Relaxed structures from a DFT study of these cases:
- a Ga vacancy with added 2 H near the interface of Al2O3 on GaN(0001)
- a Ga vacancy near the interface of Al2O3 on GaN(0001)

They can include metastable forms and reference structures, such as a clean host or a free molecule. Learned potentials proposed many of the starting structures, and made any amorphous part.

A periodic cell (Al52Ga74H6N75O79, charge +2, net moment 1 μB), relaxed in r2SCAN:
286
Lattice="11.4785 0 0 -0.4415 11.47 0 -0.3313 -0.3754 23.6772" pbc="T T T"
N 7.859 5.502 0.044
N 0.793 10.091 0.038
N 8.736 2.465 0.107
N 2.524 4.01 0.073
N 10.949 4.792 0.114
N 6.536 0.177 0.225
N 0.332 1.693 0.184
N 4.748 6.267 0.165
N 1.683 7.067 0.249
N 6.962 8.556 0.151
N 3.904 9.368 0.186
N 10.043 7.837 0.294
N 9.151 10.895 0.283
Ga 5.155 1.489 0.66
Ga 2.156 2.2 0.683
Ga 7.349 3.744 0.664
Ga 4.306 4.474 0.741
Ga 2.542 10.631 0.732
Ga 8.295 0.74 0.836
Ga 10.471 3.018 0.752
Ga 1.22 5.247 0.786
Ga 9.574 6.01 0.793
Ga 6.551 6.755 0.765
Ga 3.48 7.577 0.805
Ga 0.34 8.363 0.824
Ga 5.667 9.833 0.814
Ga 10.963 11.342 0.784
Ga 8.681 9.089 0.874
N 5.185 1.447 2.657
N 2.112 2.209 2.66
N 10.5 2.981 2.71
N 7.395 3.734 2.671
N 4.305 4.495 2.709
N 1.226 5.268 2.735
N 9.612 6.019 2.749
N 6.528 6.791 2.73
N 3.436 7.565 2.749
N 2.54 10.627 2.708
N 10.953 11.381 2.736
N 8.283 0.699 2.768
N 0.354 8.334 2.768
N 8.72 9.093 2.801
N 5.649 9.86 2.756
Ga 3.434 0.945 3.325
Ga 0.355 1.709 3.336
Ga 5.642 3.218 3.325
Ga 6.507 0.189 3.36
Ga 8.729 2.488 3.361
Ga 2.548 3.979 3.352
Ga 10.943 4.752 3.379
Ga 7.842 5.5 3.354
Ga 4.763 6.275 3.353
Ga 1.675 7.044 3.385
Ga 10.056 7.804 3.378
Ga 6.957 8.57 3.4
Ga 3.874 9.356 3.358
Ga 0.795 10.116 3.385
Ga 9.173 10.886 3.376
N 6.514 0.185 5.312
N 3.425 0.95 5.287
N 0.351 1.709 5.295
N 8.741 2.472 5.32
N 5.642 3.23 5.287
N 2.537 3.99 5.314
N 10.942 4.754 5.336
N 7.846 5.519 5.306
N 4.754 6.296 5.308
N 1.66 7.047 5.337
N 10.058 7.809 5.332
N 6.964 8.59 5.344
N 3.867 9.358 5.313
N 9.173 10.88 5.324
N 0.783 10.111 5.352
Ga 11.38 -0.07 5.925
Ga 5.186 1.457 5.942
Ga 7.405 3.741 5.947
Ga 4.311 4.506 5.923
Ga 6.525 6.798 5.948
Ga 2.554 10.643 5.926
Ga 8.283 0.685 5.953
Ga 2.103 2.21 5.967
Ga 10.507 2.97 5.972
Ga 1.222 5.265 5.987
Ga 9.605 6.025 5.962
Ga 3.427 7.572 5.95
Ga 0.336 8.322 5.956
Ga 8.741 9.093 5.967
Ga 5.632 9.873 5.956
N 11.237 0.076 7.854
N 8.283 0.67 7.907
N 5.182 1.462 7.888
N 2.104 2.21 7.932
N 10.517 2.96 7.934
N 7.416 3.737 7.893
N 4.312 4.516 7.865
N 9.598 6.011 7.912
N 6.538 6.812 7.89
N 3.418 7.58 7.902
N 0.306 8.231 7.921
N 8.761 9.083 7.92
N 5.626 9.882 7.904
N 2.625 10.683 7.879
N 1.214 5.266 7.959
H 1.694 10.468 8.23
H 0.462 9.166 8.294
Ga 8.736 2.451 8.544
Ga 5.641 3.243 8.504
Ga 4.769 6.301 8.494
Ga 6.97 8.611 8.519
Ga 6.503 0.203 8.561
Ga 3.446 0.982 8.607
Ga 2.576 3.99 8.55
Ga 10.904 4.755 8.59
Ga 7.835 5.52 8.562
Ga 1.693 7.04 8.606
Ga 10.018 7.76 8.613
Ga 3.877 9.348 8.56
Ga 9.153 10.858 8.596
Ga 0.372 1.716 8.656
N 5.63 3.255 10.423
N 4.778 6.324 10.411
N 6.993 8.663 10.445
N 6.48 0.248 10.502
N 3.396 0.923 10.547
N 8.738 2.448 10.476
N 2.602 3.972 10.507
N 7.811 5.528 10.518
N 3.848 9.375 10.488
N 9.204 10.881 10.526
N 0.348 1.649 10.628
N 10.874 4.744 10.557
N 1.695 7.024 10.573
N 10.063 7.74 10.552
N 0.798 9.991 10.913
Ga 1.225 5.204 11.024
Ga 7.388 3.717 11.056
Ga 4.38 4.559 11.077
Ga 6.51 6.864 11.08
Ga 3.489 7.584 11.11
Ga 8.772 9.102 11.117
Ga 5.641 9.918 11.066
Ga 8.265 0.676 11.188
Ga 5.15 1.529 11.18
Ga 2.132 2.217 11.233
Ga 10.464 2.937 11.156
Ga -0.114 -0.151 11.292
Ga 9.524 6.006 11.296
Ga 0.318 8.169 11.33
Ga 2.581 10.621 11.27
H 8.314 0.601 12.718
O 1.1 5.022 12.848
O 6.606 7.382 12.835
O 4.792 1.954 12.938
O 7.318 3.365 12.871
O 4.787 4.784 12.907
O 3.894 7.502 12.899
O 9.098 8.956 12.932
O 5.363 9.979 12.877
O 1.832 2.451 13.059
O 10.387 2.999 13.078
O 9.043 6.122 13.144
O -0.209 10.71 13.074
O 2.605 10.858 13.136
O 0.222 7.823 13.211
Al 5.605 3.317 13.749
Al 8.158 7.667 13.682
Al 0.494 3.587 13.809
Al 5.32 8.362 13.82
Al 8.719 2.902 13.895
Al 4.039 6.054 13.931
Al 0.847 6.354 13.979
Al 4.216 10.868 13.951
Al 10.582 9.18 14.113
Al 1.166 11.164 14.344
Al 2.835 2.419 14.55
O 8.643 1.326 14.747
O -0.289 5.207 14.836
O 2.444 6.184 14.771
Al 9.345 5.726 14.932
O 6.98 8.615 14.857
O 5.52 0.487 15.013
O 4.115 3.622 14.991
O 4.286 9.409 14.984
O 5.102 6.847 15.064
O 9.658 7.624 15.11
O 0.397 0.792 15.155
O 6.649 2.983 15.226
O 8.976 4.009 15.194
O 0.713 9.637 15.236
O 9.447 10.249 15.214
O 3.012 0.771 15.26
Al 10.13 0.508 15.383
O 1.351 3.153 15.37
Al 7.016 1.179 15.597
O 7.543 5.945 15.655
Al 7.964 9.643 15.95
Al 6.512 7.316 16.14
Al 7.46 4.224 16.294
Al 4.489 0.851 16.509
Al 2.431 6.504 16.515
Al 0.622 1.982 16.642
Al -0.146 5.07 16.643
O 7.253 11.098 16.558
Al 4.341 3.979 16.726
Al 4.082 9.163 16.674
O 10.325 1.454 16.847
O 2.596 8.227 16.845
O 0.744 6.526 16.863
Al 0.98 9.095 16.895
O 9.739 5.823 16.967
Al 9.624 7.609 17.035
O 7.974 8.274 17.09
O 6.142 1.446 17.209
O 3.812 2.385 17.278
O 5.919 4.541 17.364
O 3.222 5.221 17.426
O 5.332 8.052 17.357
O 10.767 8.908 17.436
O 0.004 3.566 17.524
O 3.976 10.76 17.464
O 8.496 3.824 17.781
Al 9.545 2.46 18.038
Al 7.138 0.371 18.081
O 1.514 1.401 18.121
O 1.555 9.858 18.477
Al 9.057 5.361 18.703
O 8.485 1.188 18.766
Al 3.285 2.324 18.961
O 9.697 7.222 19.006
Al 5.07 7.68 19.071
Al 10.27 9.317 19.115
Al 1.529 -0.018 19.207
Al 5.886 4.643 19.189
O 5.902 10.796 19.254
O -0.632 11.031 19.307
Al 0.304 3.469 19.393
O 2.131 3.68 19.371
Al 2.92 5.327 19.376
O 4.643 6.015 19.436
O 3.745 8.816 19.435
O 8.681 10.126 19.371
Al 4.089 10.658 19.362
O 10.554 2.201 19.509
O 10.696 4.959 19.477
O 1.662 6.648 19.45
O 3.392 0.61 19.607
Al 9.858 0.505 19.684
O 4.804 3.276 19.667
O 7.526 5.215 19.707
Al 1.939 8.451 19.652
Al -0.201 6.674 19.824
O 6.498 8.096 19.944
Al 7.108 9.691 19.868
O 0.107 8.514 20.086
O 1.576 -0.277 21.141
O 0.527 3.614 21.32
O 3.032 5.149 21.307
O 3.978 10.628 21.331
O 9.32 0.636 21.419
O 6.719 2.077 21.353
Al 5.231 2.943 21.532
O 5.801 4.769 21.542
O 2.034 8.648 21.477
O 3.406 2.291 21.561
O 8.95 3.861 21.582
Al 7.596 5.135 21.633
O 10.788 6.329 21.569
O 7.232 9.762 21.643
Al 3.164 0.462 21.662
O 8.019 6.92 21.734
Al 2.23 3.646 21.848
O 4.829 7.646 21.751
O 10.023 9.268 21.754
Al 0.47 9.593 21.755
Al 8.341 2.136 21.886
Al 10.6 4.525 21.894
Al 6.628 8.07 21.879
Al 4.475 5.899 21.969
Al 3.662 9.007 21.999
Al 9.626 7.531 22.139
Al 8.758 10.481 22.135
H -0.021 1.296 22.839
H 6.237 -0.227 22.88
H 1.347 6.72 22.905
N 3.09 0.514 23.651
N 5.258 2.869 23.654

A periodic cell (Al52Ga74H6N75O79, charge +1), relaxed in r2SCAN:
286
Lattice="11.4785 0 0 -0.4415 11.47 0 -0.3313 -0.3754 23.6772" pbc="T T T"
N 7.864 5.499 0.042
N 0.796 10.09 0.036
N 8.743 2.46 0.112
N 2.528 4.008 0.079
N 10.956 4.788 0.123
N 6.543 0.175 0.229
N 0.339 1.69 0.188
N 4.751 6.267 0.167
N 6.965 8.555 0.151
N 3.908 9.368 0.189
N 1.686 7.065 0.251
N 10.048 7.834 0.293
N 9.157 10.891 0.284
Ga 5.163 1.486 0.665
Ga 2.161 2.197 0.693
Ga 7.358 3.74 0.67
Ga 4.314 4.471 0.747
Ga 2.547 10.63 0.737
Ga 8.303 0.735 0.846
Ga 10.478 3.011 0.764
Ga 1.226 5.245 0.795
Ga 9.578 6.005 0.799
Ga 6.557 6.752 0.768
Ga 3.484 7.575 0.81
Ga 0.344 8.36 0.828
Ga 5.673 9.831 0.82
Ga 10.968 11.34 0.789
Ga 8.686 9.085 0.88
N 5.192 1.447 2.66
N 2.115 2.208 2.667
N 10.505 2.975 2.72
N 7.399 3.731 2.675
N 4.309 4.494 2.713
N 1.229 5.267 2.74
N 6.532 6.79 2.732
N 2.543 10.628 2.708
N 10.956 11.379 2.736
N 8.291 0.695 2.777
N 9.614 6.016 2.752
N 3.438 7.565 2.751
N 0.355 8.334 2.768
N 8.724 9.093 2.805
N 5.652 9.859 2.759
Ga 3.438 0.946 3.327
Ga 5.644 3.22 3.327
Ga 6.511 0.188 3.363
Ga 0.359 1.701 3.351
Ga 8.731 2.487 3.367
Ga 2.55 3.981 3.355
Ga 10.945 4.752 3.383
Ga 7.842 5.501 3.356
Ga 4.764 6.276 3.354
Ga 1.676 7.045 3.385
Ga 10.057 7.803 3.38
Ga 6.958 8.571 3.401
Ga 3.875 9.358 3.358
Ga 0.796 10.117 3.39
Ga 9.183 10.885 3.39
N 6.518 0.185 5.316
N 3.429 0.952 5.289
N 0.352 1.7 5.31
N 8.742 2.471 5.326
N 5.643 3.232 5.291
N 2.539 3.992 5.318
N 10.942 4.752 5.34
N 7.845 5.519 5.311
N 4.754 6.297 5.311
N 1.661 7.048 5.337
N 10.057 7.807 5.334
N 6.963 8.59 5.347
N 3.867 9.359 5.313
N 0.785 10.111 5.346
N 9.182 10.879 5.339
Ga 5.19 1.458 5.943
Ga 7.407 3.74 5.949
Ga 4.314 4.506 5.924
Ga 6.526 6.797 5.949
Ga 3.427 7.573 5.948
Ga 2.553 10.644 5.925
Ga 11.391 -0.079 6
Ga 8.291 0.682 5.962
Ga 2.104 2.21 5.97
Ga 10.51 2.964 5.979
Ga 1.222 5.266 5.987
Ga 9.605 6.023 5.962
Ga 0.337 8.324 5.955
Ga 8.741 9.093 5.971
Ga 5.633 9.874 5.957
N 11.316 -0.006 7.909
N 8.28 0.67 7.913
N 5.182 1.466 7.892
N 2.098 2.215 7.933
N 10.516 2.965 7.937
N 7.413 3.74 7.899
N 4.31 4.519 7.869
N 9.594 6.013 7.913
N 6.534 6.816 7.894
N 3.414 7.583 7.902
N 0.302 8.236 7.915
N 8.754 9.088 7.923
N 5.618 9.885 7.908
N 2.62 10.687 7.875
N 1.212 5.274 7.961
H 1.676 10.502 8.213
H 0.43 9.182 8.275
Ga 8.74 2.449 8.541
Ga 5.637 3.245 8.507
Ga 2.568 3.991 8.547
Ga 4.764 6.305 8.492
Ga 6.969 8.619 8.518
Ga 6.505 0.204 8.562
Ga 3.439 0.982 8.6
Ga 0.357 1.665 8.634
Ga 10.903 4.754 8.587
Ga 7.834 5.523 8.561
Ga 1.686 7.053 8.602
Ga 10.017 7.768 8.606
Ga 3.864 9.354 8.558
Ga 9.205 10.87 8.583
N 5.623 3.258 10.429
N 4.771 6.328 10.412
N 6.984 8.667 10.447
N 6.469 0.253 10.507
N 3.389 0.928 10.544
N 8.731 2.454 10.478
N 2.596 3.978 10.506
N 7.806 5.532 10.52
N 10.056 7.746 10.548
N 3.84 9.38 10.489
N 9.191 10.889 10.526
N 0.339 1.655 10.623
N 10.869 4.75 10.557
N 1.688 7.03 10.573
N 0.777 10.011 10.872
Ga 1.219 5.212 11.017
Ga 10.462 2.939 11.146
Ga 7.383 3.72 11.053
Ga 4.372 4.563 11.074
Ga 6.504 6.869 11.072
Ga 3.481 7.589 11.105
Ga 8.767 9.11 11.107
Ga 5.631 9.921 11.063
Ga 8.261 0.676 11.178
Ga 5.138 1.531 11.181
Ga 2.118 2.219 11.215
Ga 2.55 10.622 11.243
Ga -0.111 -0.154 11.265
Ga 9.522 6.013 11.288
Ga 0.316 8.199 11.303
H 8.301 0.61 12.712
O 1.098 5.023 12.845
O 6.594 7.379 12.833
O 4.778 1.96 12.947
O 7.311 3.372 12.874
O 4.774 4.787 12.91
O 3.884 7.506 12.899
O 9.088 8.957 12.929
O 5.359 9.981 12.879
O 1.83 2.453 13.048
O 10.384 3.002 13.078
O 9.037 6.125 13.143
O -0.225 10.715 13.083
O 2.595 10.859 13.126
O 0.216 7.83 13.201
Al 5.601 3.323 13.749
Al 8.148 7.667 13.67
Al 0.497 3.583 13.799
Al 5.311 8.364 13.815
Al 8.718 2.905 13.889
Al 4.028 6.06 13.928
Al 4.206 10.868 13.945
Al 0.839 6.359 13.965
Al 10.575 9.171 14.105
Al 1.165 11.159 14.335
Al 2.845 2.415 14.529
O 8.638 1.329 14.744
O -0.292 5.215 14.837
O 2.433 6.189 14.771
Al 9.341 5.729 14.928
O 6.975 8.613 14.855
O 5.516 0.483 15.012
O 4.114 3.619 14.997
O 4.277 9.409 14.983
O 0.39 0.792 15.131
O 5.094 6.848 15.063
O 9.658 7.626 15.11
O 6.644 2.983 15.228
O 8.973 4.01 15.191
O 0.714 9.64 15.238
O 9.444 10.246 15.211
O 3.01 0.77 15.255
Al 10.126 0.506 15.369
O 1.355 3.146 15.362
Al 7.012 1.179 15.594
O 7.536 5.942 15.654
Al 7.962 9.639 15.946
Al 6.507 7.314 16.136
Al 7.459 4.221 16.296
Al 4.486 0.849 16.51
Al 2.423 6.499 16.517
Al 0.625 1.975 16.631
Al -0.155 5.065 16.643
O 7.252 11.096 16.553
Al 4.343 3.975 16.73
Al 4.077 9.16 16.673
O 10.326 1.444 16.836
O 2.589 8.224 16.844
O 0.742 6.509 16.888
Al 0.979 9.105 16.897
O 9.731 5.823 16.963
Al 9.624 7.609 17.036
O 7.973 8.272 17.087
O 6.143 1.441 17.209
O 3.816 2.382 17.288
O 5.922 4.535 17.371
O 3.226 5.221 17.424
O 5.331 8.051 17.355
O 10.768 8.909 17.437
O -0.007 3.554 17.514
O 3.974 10.757 17.462
O 8.502 3.819 17.779
Al 9.561 2.459 18.029
Al 7.145 0.369 18.078
O 1.503 1.382 18.101
O 1.557 9.858 18.479
Al 9.06 5.359 18.701
O 8.495 1.187 18.756
Al 3.316 2.331 18.981
O 9.699 7.224 19.003
Al 5.072 7.678 19.071
Al 10.27 9.31 19.121
Al 1.53 -0.016 19.204
Al 5.894 4.644 19.2
O 5.904 10.797 19.252
O -0.631 11.024 19.315
Al 0.31 3.469 19.39
O 2.136 3.675 19.356
Al 2.925 5.324 19.378
O 4.647 6.013 19.431
O 3.747 8.815 19.427
O 8.679 10.124 19.359
Al 4.09 10.657 19.362
O 10.563 2.198 19.505
O 10.708 4.961 19.454
O 1.671 6.646 19.457
O 3.394 0.611 19.601
Al 9.86 0.503 19.683
O 4.816 3.274 19.675
O 7.535 5.212 19.709
Al 1.942 8.449 19.654
Al -0.195 6.67 19.82
O 6.5 8.095 19.942
Al 7.11 9.691 19.869
O 0.113 8.507 20.083
O 1.58 -0.276 21.139
O 6.731 2.083 21.35
O 0.535 3.621 21.315
O 3.041 5.141 21.305
O 3.978 10.626 21.326
O 9.323 0.632 21.416
O 5.807 4.773 21.538
O 2.039 8.652 21.475
O 3.408 2.29 21.553
Al 5.242 2.942 21.556
O 8.961 3.859 21.583
Al 7.603 5.133 21.648
O 10.786 6.32 21.562
O 7.237 9.762 21.64
Al 3.165 0.461 21.672
O 8.023 6.922 21.73
O 4.83 7.645 21.747
O 10.025 9.265 21.744
Al 0.474 9.595 21.761
Al 8.348 2.134 21.897
Al 2.235 3.645 21.863
Al 10.607 4.521 21.914
Al 6.632 8.07 21.887
Al 4.478 5.899 21.979
Al 3.665 9.007 22.008
Al 9.63 7.528 22.142
Al 8.762 10.479 22.141
H -0.015 1.295 22.843
H 6.25 -0.23 22.885
H 1.351 6.716 22.907
N 3.095 0.514 23.651
N 5.263 2.868 23.652

A periodic cell (Al52Ga74H6N75O79, charge -1), relaxed in r2SCAN:
286
Lattice="11.4785 0 0 -0.4415 11.47 0 -0.3313 -0.3754 23.6772" pbc="T T T"
N 7.862 5.498 0.034
N 0.793 10.089 0.026
N 8.74 2.458 0.105
N 2.526 4.007 0.078
N 10.955 4.786 0.12
N 6.962 8.555 0.144
N 6.539 0.174 0.224
N 0.336 1.69 0.182
N 4.75 6.266 0.164
N 1.685 7.063 0.246
N 3.906 9.367 0.184
N 10.046 7.834 0.285
N 9.154 10.89 0.277
Ga 5.16 1.485 0.677
Ga 2.157 2.194 0.705
Ga 7.356 3.739 0.679
Ga 2.544 10.629 0.745
Ga 10.475 3.008 0.772
Ga 4.313 4.47 0.756
Ga 1.224 5.244 0.804
Ga 9.577 6.004 0.804
Ga 6.557 6.752 0.775
Ga 3.482 7.575 0.818
Ga 0.344 8.36 0.833
Ga 5.67 9.831 0.829
Ga 10.966 11.339 0.797
Ga 8.299 0.733 0.853
Ga 8.683 9.085 0.884
N 5.185 1.444 2.657
N 2.112 2.203 2.664
N 10.501 2.973 2.716
N 7.395 3.729 2.672
N 4.308 4.491 2.711
N 1.227 5.262 2.739
N 9.612 6.013 2.747
N 6.531 6.788 2.728
N 3.439 7.563 2.747
N 2.54 10.624 2.697
N 10.953 11.377 2.728
N 8.286 0.694 2.772
N 0.354 8.332 2.761
N 8.72 9.092 2.798
N 5.649 9.857 2.757
Ga 5.639 3.213 3.34
Ga 6.506 0.187 3.377
Ga 3.43 0.936 3.35
Ga 0.354 1.696 3.366
Ga 8.728 2.483 3.378
Ga 2.548 3.973 3.366
Ga 10.942 4.747 3.393
Ga 7.84 5.499 3.365
Ga 4.762 6.275 3.363
Ga 1.676 7.043 3.389
Ga 10.055 7.805 3.385
Ga 6.955 8.573 3.412
Ga 3.866 9.361 3.378
Ga 0.797 10.121 3.409
Ga 9.181 10.886 3.404
N 6.512 0.181 5.318
N 3.419 0.937 5.29
N 0.349 1.693 5.305
N 8.741 2.467 5.328
N 5.643 3.222 5.294
N 2.541 3.983 5.319
N 10.943 4.747 5.341
N 7.848 5.514 5.312
N 4.76 6.288 5.311
N 1.668 7.035 5.329
N 10.055 7.803 5.327
N 6.964 8.587 5.347
N 3.865 9.352 5.311
N 0.781 10.106 5.334
N 9.178 10.877 5.333
Ga 4.315 4.497 5.931
Ga 0.345 8.325 5.937
Ga 11.392 -0.089 6.049
Ga 8.289 0.672 5.976
Ga 5.172 1.44 5.963
Ga 2.101 2.19 5.979
Ga 10.516 2.951 5.992
Ga 7.407 3.731 5.957
Ga 1.227 5.258 5.989
Ga 9.612 6.023 5.967
Ga 6.531 6.796 5.953
Ga 3.434 7.574 5.953
Ga 8.745 9.099 5.976
Ga 5.622 9.869 5.972
Ga 2.535 10.627 6.034
N 11.336 -0.054 7.923
N 8.262 0.674 7.922
N 5.168 1.47 7.903
N 2.093 2.205 7.936
N 10.519 2.974 7.947
N 7.416 3.746 7.904
N 4.314 4.517 7.874
N 9.611 6.035 7.918
N 6.546 6.813 7.897
N 3.437 7.575 7.901
N 0.333 8.247 7.892
N 8.764 9.094 7.925
N 5.649 9.871 7.914
N 2.595 10.635 7.907
N 1.222 5.272 7.962
H 0.558 9.225 8.11
Ga 6.491 0.206 8.546
Ga 8.743 2.446 8.53
Ga 5.634 3.233 8.502
Ga 2.569 3.968 8.535
Ga 4.772 6.305 8.485
Ga 6.984 8.623 8.512
Ga 3.834 9.398 8.529
Ga 3.389 0.879 8.564
Ga 0.346 1.61 8.603
Ga 10.907 4.754 8.572
Ga 7.847 5.529 8.551
Ga 1.703 7.061 8.573
Ga 10.049 7.805 8.583
Ga 9.227 10.899 8.564
H 0.859 10.054 9.712
N 5.633 3.262 10.435
N 4.783 6.325 10.413
N 6.481 0.253 10.506
N 3.399 0.933 10.547
N 8.739 2.459 10.477
N 2.601 3.978 10.505
N 7.817 5.536 10.519
N 10.073 7.759 10.542
N 6.997 8.664 10.452
N 3.861 9.377 10.492
N 9.211 10.894 10.535
N 0.345 1.64 10.634
N 10.878 4.752 10.556
N 1.7 7.033 10.562
N 0.813 10.018 10.735
Ga 7.394 3.722 11.044
Ga 1.228 5.215 10.996
Ga 5.639 9.923 11.049
Ga 10.477 2.93 11.123
Ga 4.376 4.561 11.062
Ga 6.514 6.872 11.063
Ga 3.495 7.595 11.084
Ga 8.777 9.121 11.088
Ga 8.273 0.675 11.166
Ga 5.142 1.529 11.162
Ga 2.119 2.212 11.194
Ga 2.582 10.632 11.227
Ga -0.092 -0.169 11.31
Ga 9.535 6.021 11.264
Ga 0.335 8.209 11.275
H 8.3 0.649 12.705
O 1.103 5.035 12.835
O 6.587 7.377 12.836
O 7.32 3.387 12.879
O 4.767 4.782 12.913
O 3.88 7.506 12.894
O 9.081 8.97 12.925
O 5.355 9.987 12.877
O 4.798 1.945 12.95
O 1.839 2.461 13.047
O 10.396 3.008 13.078
O 9.038 6.138 13.134
O -0.256 10.729 13.117
O 2.576 10.85 13.121
O 0.227 7.861 13.181
Al 5.607 3.321 13.735
Al 8.146 7.677 13.654
Al 0.511 3.589 13.778
Al 5.301 8.371 13.799
Al 8.733 2.905 13.874
Al 4.023 6.063 13.919
Al 0.836 6.379 13.939
Al 4.194 10.879 13.931
Al 10.57 9.22 14.07
Al 1.136 11.162 14.311
Al 2.842 2.422 14.528
O 8.646 1.34 14.759
O -0.296 5.245 14.828
O 2.422 6.203 14.767
Al 9.338 5.739 14.908
O 6.969 8.617 14.855
O 5.521 0.471 15.017
O 4.113 3.621 15
O 4.263 9.413 14.974
O 5.083 6.849 15.065
O 9.648 7.627 15.109
O 0.41 0.804 15.171
O 6.636 2.984 15.232
O 8.974 4.017 15.182
O 0.719 9.65 15.244
O 9.44 10.25 15.228
O 3.02 0.782 15.253
Al 10.14 0.508 15.365
O 1.349 3.168 15.362
Al 7.012 1.182 15.589
O 7.53 5.941 15.658
Al 7.956 9.641 15.945
Al 6.5 7.316 16.124
Al 7.461 4.222 16.289
Al 4.482 0.851 16.5
Al 2.416 6.495 16.514
Al 0.623 1.976 16.63
Al -0.163 5.057 16.626
O 7.242 11.093 16.556
Al 4.347 3.974 16.728
Al 4.069 9.16 16.662
O 10.322 1.43 16.848
O 2.579 8.222 16.849
O 0.747 6.478 16.923
Al 0.98 9.125 16.896
O 9.729 5.827 16.966
Al 9.622 7.613 17.017
O 7.97 8.274 17.087
O 6.139 1.444 17.209
O 3.815 2.384 17.293
O 5.326 8.056 17.349
O 5.924 4.531 17.376
O 3.235 5.225 17.42
O 10.774 8.902 17.439
O -0.03 3.547 17.509
O 3.97 10.757 17.457
O 8.502 3.82 17.774
Al 9.563 2.462 18.026
Al 7.141 0.372 18.076
O 1.497 1.395 18.116
O 1.558 9.868 18.481
Al 9.06 5.363 18.696
O 8.488 1.193 18.757
Al 3.31 2.334 18.983
O 9.697 7.231 19.008
Al 5.07 7.681 19.064
Al 10.262 9.299 19.122
Al 1.525 -0.011 19.21
Al 5.894 4.644 19.205
O 5.9 10.799 19.249
O 2.131 3.684 19.341
O 8.672 10.125 19.343
O -0.636 11.019 19.314
Al 0.307 3.47 19.386
O 10.707 4.963 19.447
Al 2.927 5.325 19.374
O 4.648 6.016 19.424
O 3.745 8.817 19.418
Al 4.084 10.659 19.356
O 10.559 2.198 19.508
O 1.677 6.648 19.466
O 3.393 0.612 19.596
Al 9.855 0.502 19.676
O 4.81 3.279 19.676
O 7.538 5.213 19.706
Al 1.943 8.452 19.651
Al -0.193 6.669 19.814
O 6.498 8.096 19.933
Al 7.107 9.691 19.862
O 0.116 8.506 20.078
O 1.578 -0.273 21.136
O 6.732 2.091 21.337
O 0.537 3.627 21.308
O 3.045 5.136 21.301
O 3.974 10.626 21.319
O 9.316 0.629 21.407
O 3.399 2.291 21.543
O 5.807 4.778 21.528
O 2.04 8.659 21.468
Al 5.241 2.944 21.565
O 8.963 3.859 21.577
O 10.784 6.32 21.555
O 7.236 9.762 21.631
Al 3.163 0.461 21.681
Al 7.604 5.134 21.657
O 8.021 6.924 21.721
O 4.827 7.646 21.736
O 10.019 9.264 21.726
Al 0.474 9.597 21.764
Al 8.346 2.135 21.899
Al 2.233 3.647 21.873
Al 10.608 4.521 21.92
Al 6.63 8.071 21.889
Al 4.477 5.899 21.984
Al 3.664 9.008 22.013
Al 9.629 7.527 22.14
Al 8.759 10.48 22.141
H -0.016 1.295 22.838
H 6.244 -0.23 22.881
H 1.349 6.712 22.903
N 3.093 0.513 23.645
N 5.26 2.867 23.643
